Computed values

HSE06 run on O_i near the a-Al₂O₃/a-InGa₃Zn₂O₈ interface, 2.9 Å from interface 2 in a-Al₂O₃, bonded to 4 Al for q = +2 and to 3 Al for q = -2 (remark: one site in one model) finished: net spin moment (charge state 0) = 0.00 μB, length of the O atom's shortest bond, to O (charge state 0) = 1.419 Å, intrinsic atomic orbital (IAO) charge of the O atom (charge state 0) = -0.43 e
ωB97M-V//ωB97X-D3(BJ) run on gas-phase dissociation InH(OMe)2⁺ (rearranged) → In(OMe)2⁺ + H (remark: not checked against measurements) finished: dissociation energy at 0 K = 2.11 eV
harmonic transition-state theory on rev-vdW-DF2 run on surface reaction TiI₂* + H* ⟶ TiI* + HI* on the N/Ti-terminated TiN(100) slab (remark: this method missed its lab check on barriers; the saddle is mainly another motion than the bond's breaking) finished: log10 of the forward rate constant in s⁻¹ (200 °C, per site at unit coverages) = -11.8, log10 of the forward rate constant in s⁻¹ (300 °C, per site at unit coverages) = -7.3, log10 of the forward rate constant in s⁻¹ (400 °C, per site at unit coverages) = -4.2, log10 of the backward rate constant in s⁻¹ (300 °C, per site at unit coverages) = 12.9
optB88-vdW//r²SCAN+rVV10 run on dried a-SiO₂ with strained, exposed Si sites and 1.4 free OH/nm², tetrakis(dimethylamido)hafnium adsorbed on a full inhibitor layer of butanethiol (bound by BuSH → C4H9S* + H*; 0.7 per nm²), 1.45 nm² periodic slab model (remark: not checked against measurements; one patch of a glass that a learned potential made; the slab has a lower form) finished: molecular adsorption energy (negative if bound) = -2.19 eV
r²SCAN run on additional Al atom in F-doped silica glass (SiOF) with 7% F, q = 0, average of the lowest-energy sites of the cells (remark: the glass is a bond-switching model) finished: Bader charge of Al = 2.60 e, net spin moment = 1 μB
HSE06 run on anatase titanium(IV) oxide, Ta_Ti defect finished: distance from the Ta atom to its nearest neighbour, O (charge +1) = 1.95 Å, displacement of the Ta atom from the lattice site (charge +1) = 0.00 Å
r²SCAN+rVV10 run on free-standing HfO₂ slab (parent phase: antipolar orthorhombic Pbca, orientation: (100), cation layers: 6), O exchanged for NH on both surfaces at 1 per 26 Å² each, indexed to lattice parameters 10.0, 5.2 and 5.0 Å (remark: not checked against measurements) finished: surface energy (mean of both faces, relative to the crystal and free NH3 and H2O at 0 K) = 3.07 J/m2, energy relative to the bulk monoclinic (P21/c) phase and free NH3 and H2O at 0 K = 864.5 meV per cation, energy of the crystal that it was cut from relative to the bulk monoclinic (P21/c) phase = 24.0 meV per cation, energy change from the bare film (per O replaced by NH, taking up NH3 and giving off H2O, negative if favorable) = 1.153 eV
detailed balance with unit sticking on optB88-vdW//rev-vdW-DF2 run on SiO on MnP-type RhSi(011), Si-terminated, in the b < a < c axis setting (remark: the same calculation in rev-vdW-DF2 missed its lab check on binding energies) finished: log10 of the desorption rate constant in s⁻¹ (200 °C) = -13.8, log10 of the desorption rate constant in s⁻¹ (300 °C) = -8.5, log10 of the desorption rate constant in s⁻¹ (400 °C) = -4.8